First-principles data

BaCuF6 [P-1] was studied in r2SCAN, where its E above hull equals 2 meV per atom, its crystal binding energy relative to isolated atoms equals 3.87 eV per atom and its D_calc equals 4.86 g/cm³.